Simulation summary

Calculations on TaSb (P2_13) (same cell size and shape as ScSb) with rev-vdW-DF2 yield a density of states within about 0.2 eV of the Fermi level of 0.954 states/eV per atom.

With DFT (LDA), we obtain for InCdLi2 (F-43m) a density of states within about 0.2 eV of the Fermi level of 0.241 states/eV per atom and a mean Fermi velocity of 11.28 10⁵ m/s.